{"compound": "Ge3SiO8", "space_group": "C2/m", "method": "DFT (PBEsol)", "computed widest band gap in the vicinity of the Fermi level [eV]": 2.238, "computed gap between the highest occupied and lowest unoccupied levels [eV]": 2.238}